Simulation summary

When Bi2Se3 (bismuth selenide) [R-3c, #167] is calculated with r2SCAN+rVV10, the formation energy is -0.4 eV per atom. Experimentally, Bi2Se3 (R-3m) has a formation enthalpy of -140.2 kJ/mol (298 K).